Computed values

| Formula | Case | Method | Remark | Mean bond distance of the stretching bonds [Å] | Bond-parallel Cartesian force constant k_∥ between the two bonded atoms [eV/Å²] | d(H···O) [Å] |
|---|---|---|---|---|---|---|
| OH-terminated amorphous SiO2 (4.1 OH nm⁻²) | band of the O-H stretch of hydrogen-bonded OH bonded to Si (one mode per cell) at the reacting site after the step O-H* + O-HfBr3* → (O)2HfBr2* + HBr (earlier: HfBr4 binds at O-H and loses Br as HBr), cell covering 1.5 square nanometres | r2SCAN+rVV10 | one small patch, and a learned potential made the glass; the product may have lower forms | 0.972 | 44.1 | 1.80 |